Simulation summary

[transition-state theory on r2SCAN+rVV10 (no better than guessing on published processes)] H-terminated Ge(100)-(2×1) (one H per dimer atom) vs. a-SiO₂ (4.1 OH/nm²), initial uptake of Si2H6 with no inhibitor, precursor partial pressure 10 Pa (remark: this method missed its lab check on sticking probabilities; first steps on ideal surfaces, not a film's selectivity; one patch of a glass that a learned potential made; the slab has a lower form; this approach missed its lab check on selectivity): decadic logarithm of the rate of uptake on H-terminated Ge normalised to that on SiO₂ (400 °C) = -1.9, decadic logarithm of the rate of uptake on H-terminated Ge normalised to that on SiO₂ (500 °C) = -1.3, decadic logarithm of the rate of uptake on H-terminated Ge normalised to that on SiO₂ (600 °C) = -0.9